Formula & Symmetry & Theory & Remark & Result \\
\hline
RuNi$_3$Cu$_3$Al & R3m & optPBE-vdW & doubtful: it includes the strain energy of another functional's geometry & formation energy per atom 0.0 eV per atom \\
Ga4Te2SeS & R3m & rVV10 & - & min. optical phonon freq. at Γ (imag. as negative) 19.99 1/cm \\